DFT results

tetragonal GaPd₉Sn₂ [#107], neutral Ga-on-Sn antisite defect (Ga(Sn)) (site 2 of 2), 24-atom cell by r²SCAN → average outward movement of the atoms coordinating the defect site -0.032 angstrom, largest atomic shift in the host crystal 0.052 angstrom
cubic Ga₄Pt₁₃Y₆ [#229], Pt-site Au (Au(Pt)) (next to 6 Y), 1 in 26 by HSE06 → DOS near EF (about ±0.4 eV) 0.299 states/eV per atom
T′-CuLa₂O₄, Cu-site Te (Te(Cu)), 1 in 5 by HSE03 (remark: doubtful: the average over energy may be far from the value at the Fermi level itself, and can even change the other way) → DOS near EF (about ±0.4 eV) 0.099 states/eV per atom
L21 GeRu₂Ti, (1 1 0) surface plane, 4.3 Å film by r2SCAN+SOC → work function Φ 4.39 eV